DFT results

Within DD-RSH-CAM, interstitial K in WO3 (space group P21/c) is found to have a distance from the K atom to its nearest neighbour, O (charge +1) of 2.51 Å and a distance from the K atom to its nearest neighbour, O (charge 0) of 2.52 Å.
K substituting for Si in sinoite (disilicon dinitride oxide) was studied in r²SCAN, where its distance from the K atom to its nearest neighbour, O (charge +2) equals 2.40 Å, its displacement of the K atom from the lattice site (charge +2) equals 2.55 Å, its distance from the K atom to its nearest neighbour, O (charge +1) equals 2.38 Å, its displacement of the K atom from the lattice site (charge +1) equals 2.29 Å, its distance from the K atom to its nearest neighbour, O (charge -1) equals 2.32 Å and its displacement of the K atom from the lattice site (charge -1) equals 2.39 Å.
Within r²SCAN, K substituting for Zr in zircon (ZrSiO4) (remark: this charge state isn't settled) is found to have a distance from the K atom to its nearest neighbour, O (charge -1) of 2.28 Å, a displacement of the K atom from the lattice site (charge -1) of 0.19 Å, a distance from the K atom to its nearest neighbour, O (charge -2) of 2.32 Å, a displacement of the K atom from the lattice site (charge -2) of 0.02 Å, a distance from the K atom to its nearest neighbour, O (charge -3) of 2.33 Å and a displacement of the K atom from the lattice site (charge -3) of 0.00 Å.
Within HSE06, a K interstitial defect in cubic yttrium oxide (space group Ia-3) (remark: this charge state isn't settled) is found to have a distance from the K atom to its nearest neighbour, O (charge -1) of 2.43 Å.
Within DD-RSH-CAM, a K interstitial defect in hafnon (hafnium silicate) is found to have a distance from the K atom to its nearest neighbour, O (charge +1) of 2.21 Å.
K substituting for Ta in B-tantalum pentoxide was studied in DD-RSH-CAM (remark: this charge state isn't settled), where its distance from the K atom to its nearest neighbour, O (charge -4) equals 2.30 Å and its displacement of the K atom from the lattice site (charge -4) equals 0.11 Å.